Relaxed structures from a DFT study of Hf(NH3)F2 adsorbed on Hf/N-terminated HfN(100)

They can include metastable forms and reference structures, such as a clean host or a free molecule. Learned potentials proposed many of the starting structures, and made any amorphous part.

A slab (F2H3Hf41N41), relaxed in rev-vdW-DF2 with the first 40 atoms held:
87
Lattice="10.1277 0 0 0 10.1277 0 0 0 25" pbc="T T F"
N 0.01 0 6
Hf 5.074 0 6
N 3.048 1.013 6
Hf 8.112 1.013 6
Hf 1.023 2.026 6
N 6.087 2.026 6
Hf 4.061 3.038 6
N 9.125 3.038 6
N 2.035 4.051 6
Hf 7.099 4.051 6
Hf 0.01 5.064 6
N 5.074 5.064 6
Hf 3.048 6.077 6
N 8.112 6.077 6
N 1.023 7.089 6
Hf 6.087 7.089 6
N 4.061 8.102 6
Hf 9.125 8.102 6
Hf 2.035 9.115 6
N 7.099 9.115 6
Hf 0.01 0 8.265
N 5.074 0 8.265
Hf 3.048 1.013 8.265
N 8.112 1.013 8.265
N 1.023 2.026 8.265
Hf 6.087 2.026 8.265
N 4.061 3.038 8.265
Hf 9.125 3.038 8.265
Hf 2.035 4.051 8.265
N 7.099 4.051 8.265
N 0.01 5.064 8.265
Hf 5.074 5.064 8.265
N 3.048 6.077 8.265
Hf 8.112 6.077 8.265
Hf 1.023 7.089 8.265
N 6.087 7.089 8.265
Hf 4.061 8.102 8.265
N 9.125 8.102 8.265
N 2.035 9.115 8.265
Hf 7.099 9.115 8.265
Hf 8.106 1.004 10.52
Hf 1.023 2.025 10.519
Hf 4.067 3.047 10.52
Hf 7.093 4.071 10.524
Hf 10.125 5.069 10.526
Hf 3.071 6.081 10.523
Hf 9.102 8.098 10.523
Hf 2.048 9.109 10.526
Hf 5.08 10.108 10.524
N 3.052 1.015 10.555
N 6.087 2.025 10.562
N 9.121 3.036 10.555
N 2.034 4.056 10.559
N 5.077 5.065 10.562
N 8.113 6.078 10.556
N 1.023 7.089 10.551
Hf 6.087 7.089 10.622
N 4.06 8.101 10.556
N 7.096 9.114 10.562
N 0.011 10.122 10.559
Hf 0.026 0.006 12.708
Hf 3.047 1.023 12.702
Hf 6.087 2.025 12.708
Hf 9.126 3.027 12.702
Hf 2.019 4.045 12.708
Hf 1.023 7.089 12.693
N 5.064 0.021 12.809
N 1.023 2.025 12.847
N 7.109 4.029 12.809
Hf 5.043 5.006 12.795
N 0.025 5.056 12.843
Hf 8.167 6.048 12.79
N 3.025 6.069 12.804
N 6.087 7.089 12.816
Hf 4.006 8.131 12.79
N 9.148 8.109 12.804
N 2.02 9.123 12.843
Hf 7.13 9.172 12.795
N 8.121 1.024 12.856
N 4.052 3.026 12.856
Hf 6.086 7.089 14.908
F 7.925 6.172 15.043
F 4.249 8.008 15.043
N 6.1 7.104 17.288
H 6.581 7.954 17.611
H 6.599 6.297 17.676
H 5.154 7.112 17.683

A slab (F2H3Hf41N41), relaxed in rev-vdW-DF2 with the first 40 atoms held:
87
Lattice="10.1277 0 0 0 10.1277 0 0 0 25" pbc="T T F"
N 0.01 0 6
Hf 5.074 0 6
N 3.048 1.013 6
Hf 8.112 1.013 6
Hf 1.023 2.026 6
N 6.087 2.026 6
Hf 4.061 3.038 6
N 9.125 3.038 6
N 2.035 4.051 6
Hf 7.099 4.051 6
Hf 0.01 5.064 6
N 5.074 5.064 6
Hf 3.048 6.077 6
N 8.112 6.077 6
N 1.023 7.089 6
Hf 6.087 7.089 6
N 4.061 8.102 6
Hf 9.125 8.102 6
Hf 2.035 9.115 6
N 7.099 9.115 6
Hf 0.01 0 8.265
N 5.074 0 8.265
Hf 3.048 1.013 8.265
N 8.112 1.013 8.265
N 1.023 2.026 8.265
Hf 6.087 2.026 8.265
N 4.061 3.038 8.265
Hf 9.125 3.038 8.265
Hf 2.035 4.051 8.265
N 7.099 4.051 8.265
N 0.01 5.064 8.265
Hf 5.074 5.064 8.265
N 3.048 6.077 8.265
Hf 8.112 6.077 8.265
Hf 1.023 7.089 8.265
N 6.087 7.089 8.265
Hf 4.061 8.102 8.265
N 9.125 8.102 8.265
N 2.035 9.115 8.265
Hf 7.099 9.115 8.265
Hf 8.124 0.992 10.521
Hf 1.016 2.012 10.519
N 6.096 2.028 10.549
Hf 4.064 3.039 10.518
Hf 7.111 4.063 10.519
Hf 0.005 5.088 10.53
Hf 3.028 6.084 10.525
Hf 6.116 7.09 10.517
N 4.062 8.101 10.545
Hf 2.006 9.106 10.527
N 7.099 9.114 10.537
Hf 5.082 10.126 10.515
N 3.046 1.006 10.556
N 9.128 3.038 10.565
N 2.032 4.048 10.554
N 5.07 5.071 10.564
N 8.118 6.08 10.579
N 1.018 7.092 10.566
Hf 9.134 8.097 10.641
N 0.004 10.125 10.58
Hf 3.066 1.02 12.703
Hf 6.082 2.036 12.693
Hf 9.127 3.034 12.71
Hf 2.041 4.028 12.695
Hf 5.071 5.054 12.71
Hf 4.068 8.108 12.678
Hf 0.046 0.034 12.828
N 5.054 0.013 12.822
N 8.102 1.039 12.796
N 4.064 3.037 12.844
N 0.029 5.031 12.82
Hf 8.104 6.03 12.828
N 3.079 6.063 12.802
Hf 1.065 7.066 12.848
N 6.062 7.081 12.791
N 9.095 8.118 12.845
N 2.069 9.119 12.816
Hf 7.038 9.15 12.752
N 1.029 2.028 12.858
N 7.099 4.042 12.858
Hf 8.953 8.179 14.995
F 7.158 9.082 14.984
H 2.57 6.323 15.098
N 1.664 6.806 15.185
H 1.814 7.676 15.708
H 1.055 6.24 15.787
F 9.76 7.738 16.718
